Computed values

At the DFT-PBE level, AuTlGa (Imma, No. 74) shows a mean distance from Ga to its 15 nearest neighbours of 3.444 Å.